Y8C4O3 in C2/m; r2SCAN meta-GGA; bulk modulus: 122 GPa
Ti4Ir2Pd3 in C2/m; r2SCAN meta-GGA; resistivity times mean free path along worst axis: 21.1 ×10⁻¹⁶ Ω m²; spin polarisation of current: -13 %
Nb13V3 in Amm2, No. 38; r2SCAN meta-GGA; states at the Fermi level per eV per atom of its element (Nb 4d): 0.87; states at the Fermi level per eV per atom of its element (V 3d): 0.84
Sc3RuAl3Si2 in P-62m; r2SCAN meta-GGA; mean Bader charge (Sc): 1.54 e; mean Bader charge (Ru): -3.98 e; mean Bader charge (Al): 1.45 e; mean Bader charge (Si): -2.49 e